compound & system & functional & Ta-N distance (bond that the reaction breaks) [Å] & Ta-N Mayer bond order (bond that the reaction breaks) & H-O distance (bond that the reaction breaks) [Å] & H-O Mayer bond order (bond that the reaction breaks) & Ta-O distance (bond that the reaction forms) [Å] & Ta-O Mayer bond order (bond that the reaction forms) \\
\hline
the reactant complex of the gas-phase protolysis Ta((CH3)3CN)(N(CH3)2)3 + CH3OH → Ta((CH3)3CN)(N(CH3)2)2(CH3O) + HN(CH3)2 & singlet & ωB97X-D3(BJ) & 2.02 & 0.97 & 0.97 & 0.94 & 3.76 & 0.04 \\